Q: What does HSE06 on r2SCAN geometries give for a Zn atom (bonded to 4 O; 3.14 Å from the defect) at an O vacancy holding one H (charge +1; as H on metal; the missing O was bonded to 2 In and 2 Zn; nearest metals In at 2.0 Å, Zn at 2.2 Å, Zn at 2.2 Å, In at 2.6 Å and Zn at 3.2 Å) in InGaZnO4 (amorphous) (remark: such values missed their lab check; a learned potential made the glass)?
A: The ⁶⁷Zn NMR quadrupolar coupling parameter C_Q is 23.7 MHz.

Q: What does r²SCAN give for Va_In-mediated Ti_In diffusion in InP (indium phosphide) (path: the lowest for long-range travel, charge -2) (remark: this method missed its lab check)?
A: The lowest principal value of the elastic dipole difference, saddle point minus orientation-averaged ground state (positive = expansive) is -2.3 eV, the middle principal value of the elastic dipole difference between the transition state and the orientational average of the ground state, positive for expansion is -0.1 eV and the highest principal value of the activation elastic dipole tensor (saddle point minus orientation-averaged ground state, positive for expansion) is 4.2 eV.

Q: What does r²SCAN give for an O atom (bonded to 1 In and 3 Zn at 1.96 to 2.23 Å) (the higher in coupling of 2 such) in amorphous In-Zn oxide (In:Zn = 1:5) (defect-free, quenched sample 2) (remark: such values missed their lab check; a learned potential made the glass)?
A: The ¹⁷O NMR quadrupolar coupling parameter C_Q is -2.96 MHz and the quadrupole asymmetry parameter η is 0.80.

Q: What does r2SCAN+rVV10 give for SiHMe(OEt)2 adsorbed on hydroxylated α-Al2O3(0001), with 15.3 bridging OH per nm² (coverage 0.73 per nm², intact)?
A: The Q_Bader(adsorbate), net is 0.01 e and the E_vac(after adsorption) − E_vac(before adsorption) is 0.19 eV.

Q: What does r²SCAN give for Ru_Zr substitutional defect in amorphous Ru50Zr50 (mean over sites) (remark: not checked against measurements; a learned potential made the glass; only 1 site gave a value; sites were chosen for an easy hop of the host's atom)?
A: The vacancy binding energy, E_b, with a neighbouring Zr vacancy (positive if attractive) is -0.16 eV and the energy barrier for hopping into an adjacent Zr vacancy is 0.62 eV.

Task: estimate the ωB97M-V/SMD//B3LYP-D4 result for the aqueous cleavage of the Hf-O bond of Hf(OH)3-OZr(OH)3 (a cluster model of doped or mixed HfO2) by acid hydrolysis with H3O⁺ (3 further explicit waters, etchant at 1 mol/L, hydrolysis) (remark: this method missed its lab check; the metal has fewer neighbors than in many solids, so may react far more easily than its film; the metal may hold too few waters; ωB97M-V's barriers on metals are below measured ones; forms with a further bridge, which can be much lower, were left out).
Answer: gas-phase electronic contribution to the activation free energy at 25 °C 89.2 kJ/mol, solvation contribution to the Gibbs free energy of activation (implicit solvent, 25 °C) -35.4 kJ/mol, zero-point correction to the Gibbs free energy barrier at 25 °C 2.9 kJ/mol, thermal enthalpy correction to ΔG‡ (excluding ZPE) at 25 °C -3.6 kJ/mol and contribution of the entropy of activation to ΔG‡ at 25 °C (−TΔS‡) 6.9 kJ/mol

Q: What does r2SCAN+rVV10 give for the reaction N-H* + Ru(EtCp)(dmpd) → N-Ru(dmpd)* + EtCpH (Ru(EtCp)(dmpd) = (2,4-dimethylpentadienyl)(ethylcyclopentadienyl)ruthenium) at a full inhibitor layer of acetic acid (bound by AcOH + NH2* → C2H3O2* + NH3; 4.3 per nm²), less one molecule per cell, on amorphous Si3N4 with 4.3 NH2 and 4.3 NH per nm² (1.16 nm² cell) (remark: not checked against measurements; its edge-sharing tetrahedra may be unusually reactive; one patch of a glass that a learned potential made; the slab has a lower form)?
A: The reaction energy between isolated reactants and isolated products is 1.74 eV.

Q: What does PBEsol give for the band of the Si-H stretch of SiH bonded to three Si (2 modes per cell) at the reacting site before the step SiH2Cl2(g) → SiHCl2* + H* (at two bonded surface atoms (bare Si and bare Si)) on otherwise H-covered Si(110) (1.3 nm² cell) (remark: not checked against measurements; rough, from few k-points)?
A: The IR intensity per cell summed over both in-plane directions is 120 km/mol.